Crystal, Space group, Case, Method, Remark, Result
AuMg5, P-62m, -, r²SCAN, -, average DOS within approximately ±0.2 eV of the Fermi level 0.261 states/eV per atom
Hg4STe3, R3m, on the lattice of Cd4STe3, r²SCAN, -, average DOS within approximately ±0.2 eV of the Fermi level 0.048 states/eV per atom
Ga2Al3PBi4, R3m, on the lattice of Ga2Al3PSb4, PBEsol, -, average DOS within approximately ±0.2 eV of the Fermi level 0.083 states/eV per atom
Cu3Au-type Ni3Sn, -, +1.5% biaxial strain in the (001) plane, revTPSS, -, average DOS within approximately ±0.2 eV of the Fermi level 0.662 states/eV per atom; average electron speed at the Fermi level 1.550 10⁵ m/s; elastic strain energy 4.302 meV atom⁻¹; average of the two in-plane principal stresses (tension taken as positive) 3.765 GPa
Mg4ZnGa, P4/mmm, -, HSE06, doubtful, average DOS within approximately ±0.2 eV of the Fermi level 0.258 states/eV per atom
Ti3FeAl4, P4/mmm, -, r²SCAN, -, average DOS within approximately ±0.2 eV of the Fermi level 0.793 states/eV per atom; G_Hill 83.12 GPa; polycrystalline Young's modulus (Hill) 206.1 GPa; second-order elastic constant C11 230.2 GPa; second-order elastic constant C12 71.89 GPa; second-order elastic constant C13 104.5 GPa
InGaAsSb, P2_1/m, on the lattice of InGaPSb, optB86b-vdW, -, average DOS within approximately ±0.2 eV of the Fermi level 0.382 states/eV per atom
In2Bi, P6_3/mmc, -, TM, -, average DOS within approximately ±0.2 eV of the Fermi level 0.378 states/eV per atom